Calculated properties

Calculations on interstitial Cl in the subsurface region of the Al-terminated γ-TiAl (110) surface (indices of the four-atom cell, 1.5 Cl atoms/nm², most stable site up to 2.15 Å deep) with r2SCAN+rVV10 on rescaled rev-vdW-DF2 geometries (remark: the same calculation in rev-vdW-DF2 missed its lab check on pure metals; the slab may have a lower magnetic state; metastable, as a structure with a displaced host atom lies lower) yield a Cl absorption energy relative to gas-phase HCl − ½ H2 (negative = exothermic) of 2.77 eV and an energy difference ΔE with respect to Cl at the surface adsorption site of 4.15 eV.

Calculations on atomic sulfur occupying a subsurface interstice of aluminum/ruthenium-terminated RuAl(110) (energetically most favourable site 2.15–4.3 Å into the slab, at 1.3 S atoms per square nanometre) with BEEF-vdW on rescaled rev-vdW-DF2 geometries (remark: the same calculation in rev-vdW-DF2 missed its lab check on pure metals; metastable, as a structure with a displaced host atom lies lower) yield a S absorption energy relative to H2S(g) − H2(g) (negative if exothermic) of 2.45 eV and an energy difference ΔE with respect to S at the surface adsorption site of 4.44 eV.

With rev-vdW-DF2, we obtain for interstitial Cl beneath the Si-terminated C49-TiSi2(021) surface (axes a < c < b, 1.2 Cl atoms/nm², most stable site up to 2.37 Å deep) (remark: this method missed its lab check on pure metals; the real surface would probably be partly covered by its own adatoms; metastable, as a structure with a displaced host atom lies over 1 eV lower) a Cl absorption energy relative to gas-phase HCl − ½ H2 (negative = exothermic) of 5.09 eV and an energy difference ΔE with respect to Cl at the surface adsorption site of 6.52 eV.

Calculations on atomic hydrogen occupying a subsurface interstice of silicon/titanium-terminated Ti5Si3(0001) (2.1 H nm⁻², minimum-energy subsurface site no deeper than 2.15 Å) with BEEF-vdW on rescaled rev-vdW-DF2 geometries (remark: the same calculation in rev-vdW-DF2 missed its lab check on pure metals) yield an absorption energy of H relative to ½ H2(g) (negative = exothermic) of -0.37 eV and an energy difference ΔE with respect to H at the surface adsorption site of 0.83 eV.

Calculations on F at a subsurface interstitial site of Cu(110) (energetically most favourable site 2.15–4.3 Å into the slab, at 1.8 F atoms per square nanometre) with RPBE on rescaled rev-vdW-DF2 geometries (remark: the same calculation in rev-vdW-DF2 missed its lab check on pure metals; a whole plane shifted sideways, so it may depend on the slab's size; metastable, as a structure with a displaced host atom lies lower) yield a F absorption energy relative to gas-phase HF − ½ H2 (negative = exothermic) of 2.81 eV.

With BEEF-vdW on rescaled rev-vdW-DF2 geometries, we obtain for subsurface S interstitial at the Si-terminated (112) surface of tetragonal WSi2 (1.2 S nm⁻², minimum-energy subsurface site no deeper than 2.15 Å) (remark: the same calculation in rev-vdW-DF2 missed its lab check on pure metals; metastable, as a structure with a displaced host atom lies over 1 eV lower) a S absorption energy relative to H2S(g) − H2(g) (negative if exothermic) of 4.16 eV and an energy difference ΔE with respect to S at the surface adsorption site of 5.41 eV.

Calculations on S absorbed interstitially beneath the N-terminated (10-11) surface of ε-phase TaN (energetically most favourable site 2.15–4.3 Å into the slab, at 1.2 S atoms per square nanometre) with RPBE on rescaled rev-vdW-DF2 geometries (remark: the same calculation in rev-vdW-DF2 missed its lab check on pure metals) yield a S absorption energy relative to H2S(g) − H2(g) (negative if exothermic) of 6.43 eV and an energy difference ΔE with respect to S at the surface adsorption site of 9.00 eV.

Calculations on B at a subsurface interstitial site of Rh(100) (1.7 B nm⁻², minimum-energy subsurface site no deeper than 2.15 Å) with BEEF-vdW on rescaled rev-vdW-DF2 geometries (remark: the same calculation in rev-vdW-DF2 missed its lab check on pure metals) yield an incorporation energy of B with μ_B = E(BH3) − 3/2 E(H2) (gas-phase molecules, negative when exothermic) of -1.22 eV and an energy difference ΔE with respect to B at the surface adsorption site of 0.82 eV.

Calculations on interstitial H beneath the Si-terminated (10-11) surface of hexagonal MoSi2 (energetically most favourable site 2.15–4.3 Å into the slab, at 1.4 H atoms per square nanometre) with r2SCAN+rVV10 on rescaled rev-vdW-DF2 geometries (remark: the same calculation in rev-vdW-DF2 missed its lab check on pure metals) yield an absorption energy of H relative to ½ H2(g) (negative = exothermic) of 1.02 eV and an energy difference ΔE with respect to H at the surface adsorption site of 1.57 eV.